compound & symmetry & functional & calculated smallest valence-to-conduction band separation at the same k-point [eV] \\
\hline
NOP & C2, #5 & DFT-PBE & 5.16 \\